{"compound": "a-InGaZnO4 at a low density of 5.24 g/cm³", "system": "Ga atom (bonded to 4 O; 3.65 Å from the defect) at interstitial H (charge -1; as H on metal; nearest metals Zn at 1.6 Å, Zn at 1.7 Å, Ga at 3.0 Å, In at 3.1 Å and Zn at 3.1 Å)", "method": "HSE06 on r2SCAN geometries", "remark": "such values missed their lab check; a learned potential made the glass; usually not the lowest form at this charge; includes a lasting rearrangement of the glass; the sign means little, as η is near 1", "⁷¹Ga quadrupolar coupling constant C_Q [MHz]": -13.6}
{"compound": "c-CeO2(100) (fluorite, Fm-3m, free-standing slab, 7 cation layers)", "system": "pristine surface", "method": "HSE06 on r2SCAN+rVV10 geometries", "remark": "not checked against measurements", "specific surface energy (mean of both faces) [J/m²]": 1.54, "energy relative to the bulk cubic (fluorite, Fm-3m) phase [meV per cation]": 404.5, "absolute vacuum-level difference between the two surfaces [eV]": 0.00}
{"compound": "alpha-quartz SiO2", "space_group": "P3221", "system": "As on Si's site next to B on Si's site, charge -1, spin 1/2, about C1 symmetry, nucleus: As with 4 O at 1.75 to 1.89 Å, part of the defect and with the most spin", "method": "r2SCAN on HSE06 geometries", "remark": "this charge is never the stable one", "⁷⁵As nuclear quadrupole coupling constant [MHz]": 76.6, "Voronoi spin population of the atom [electrons]": 0.359}
{"compound": "lone strontium atom on a free-standing one-layer 1T-SnS2 membrane with one missing S atom in the top face", "system": "relaxed adsorption geometry, approach from above, periodic sheet of 47 atoms", "method": "HSE06+rVV10 on r2SCAN+rVV10 geometries", "highest occupied eigenvalue aligned to the electrostatic vacuum potential on the atom's side [eV]": -5.34, "ε_LUMO relative to E_vac on the atom's side [eV]": -4.01}
{"compound": "TiNiSi-type LaPdSn", "system": "r2SCAN-optimized geometry with lattice parameters b < a < c", "method": "r2SCAN + Boltzmann transport with a constant mean free path", "remark": "this method missed its lab check", "1/(e·abs(mean RH)) at 295 K [×10²² cm⁻³]": 3.79, "Hall mobility at 295 K normalized to a 1 nm mean free path [cm²/Vs]": 0.804}
{"compound": "ordered Hf0.5Zr0.5O2", "space_group": "Pc, #7", "system": "pair made of a carbon atom occupying an oxygen lattice site and a vacant oxygen site, polar orthorhombic phase, Hf and Zr in alternate (001) planes, charge +1, spin 1/2, on the O site with 2 Hf and 2 Zr at a mean 2.19 Å and the O site with 2 Hf and 2 Zr at a mean 2.19 Å, about C1 symmetry, nucleus: O with 2 Hf at 2.03 to 2.21 Å and 1 Zr at 2.11 Å, 2.53 Å from the atom with the most spin", "method": "r2SCAN on HSE06 geometries", "remark": "this charge is never the stable one; in a test radical the isotropic part was over 25% off the all-electron value", "¹⁷O A_iso [MHz]": -41.8, "b(¹⁷O) in A∥ = a + 2b [MHz]": -12.2}
{"compound": "Ga-doped Si (Fd-3m, 7.7×10²⁰ cm⁻³, 1.56 at.% substitutional Ga)", "system": "regularly spaced neutral dopants, constrained to the pristine r2SCAN cell, no SO coupling", "method": "LAK on r2SCAN geometries", "remark": "not checked against measurements", "E_VBM − EF [eV]": 0.240, "conduction band minimum relative to the Fermi level [eV]": 1.297}
{"compound": "the gas-phase dissociation PH2(NEt2) → PH(NEt2) + H", "method": "ωB97M-V//ωB97X-D3(BJ)", "remark": "not checked against measurements", "energy required to break the bond at T = 0 K [eV]": 3.11}
{"compound": "AlRu", "space_group": "Pm-3m, #221", "system": "substrate-free layer, 1.9 nm thick, parallel to the (110) plane, slab of 9 atomic layers, ordered N adlayer (7.9 atoms/nm²) on the top surface, 300 K, transport along [1-10]", "method": "r²SCAN", "remark": "not checked against measurements; for the clean film: magnetic here, unlike the bulk, perhaps spuriously; for the clean film: functionals differ widely on its moments", "ballistic conductance normalised by that of the bare film for the same transport direction": 0.793}
{"compound": "amorphous In-Ga oxide (In:Ga = 1:1)", "system": "O atom (bonded to 3 In; 3.89 Å from the defect) at interstitial H (charge -1; as H on metal; nearest metals In at 1.9 Å, In at 2.3 Å, In at 2.7 Å, In at 3.2 Å and Ga at 3.4 Å)", "method": "HSE06 on r2SCAN geometries", "remark": "such values missed their lab check; a learned potential made the glass; usually not the lowest form at this charge", "C_Q(¹⁷O) [MHz]": 4.78}
{"compound": "coincidence interface of RuAl(110) with Al-terminated α-Al2O3(0001)", "system": "8:5 lattice match, 0° rotation, strains of 2.3% and 0.3% in Al2O3", "method": "r²SCAN", "remark": "an idealized interface; a lower structure may exist; the conductor's atoms have changed the termination; the interface was relaxed in a higher electronic state", "shortest Al-Al distance across the interface [Å]": 2.63, "shortest distance between aluminum and oxygen atoms on opposite sides of the interface [Å]": 1.77, "shortest distance between ruthenium and aluminum atoms on opposite sides of the interface [Å]": 2.45, "shortest distance between ruthenium and oxygen atoms on opposite sides of the interface [Å]": 3.27}
{"compound": "AlN", "system": "silicon atom occupying a nitrogen lattice site, charge +1, spin 1, about Cs symmetry, nucleus: N with 4 Al at 1.86 to 1.90 Å, 3.04 Å from the atom with the most spin, mean of 2 alike", "method": "r2SCAN on HSE06 geometries", "¹⁴N quadrupole coupling constant e²qQ/h [MHz]": 0.25, "Voronoi spin population of the atom [electrons]": 0.090}